- stepped Si(001)-(2×1) with rebonded SB steps, H-terminated except at the reaction site, reaction SiH2Cl2(g) → SiHCl2* + H* (dissociative adsorption) at two neighbouring rebonded atoms at a step's foot (bare Si and bare Si), 4.73 nm² supercell: r2SCAN+rVV10 (remark: this method missed its lab check on barriers; a barrierless path may exist) activation barrier (from the adsorbed state) 0.05 eV, transition-state energy (relative to the separated reactants) -0.30 eV, reverse barrier 2.37 eV, overall barrier (largest rise from any state to a later one) 0.05 eV
- a-SiO2 (4.1 OH/nm²), reaction C3H9Si* + H2O → C3H10OSi + H* at a full inhibitor layer of (dimethylamino)trimethylsilane (bound by SiMe3(NMe2) + H* → SiC3H9* + C2H7N; 2.8 per nm²), surface cell area 1.45 nm²: r2SCAN+rVV10 (remark: this method missed its lab check on layers' densities and losses; one patch of a glass that a learned potential made; the slab has a lower form) activation barrier (from the adsorbed state) 1.71 eV, transition-state energy (relative to the separated reactants) 1.14 eV, reaction energy (from the separated reactants to the adsorbed products) -0.20 eV, reaction energy (from the separated reactants to the separated products) 0.33 eV, desorption energy of the gaseous product 0.53 eV